TlNbTi2 [P4/mmm], temperature: 300
functional: Boltzmann equation in r2SCAN
r2SCAN BTE mode-averaged phonon linewidth normalized by frequency at 300 K: 0.76 %
relative coherence contribution to the lattice thermal conductivity at 300 K (BTE, r2SCAN): 0.78 %

Bi2Hg4Rb3 [C2/m], temperature: 300
functional: Boltzmann equation in r2SCAN+rVV10
r2SCAN BTE mode-averaged phonon linewidth normalized by frequency at 300 K: 5.60 %

Ni4Hf3As4 [Pm], temperature: 300
functional: Boltzmann equation in r2SCAN
r2SCAN BTE mode-averaged phonon linewidth normalized by frequency at 300 K: 1.24 %
relative coherence contribution to the lattice thermal conductivity at 300 K (BTE, r2SCAN): 2.38 %